* cubic CdCr₄MgSe₈ (No. 216): B3LYP largest spin moment on one atom 3.066 μB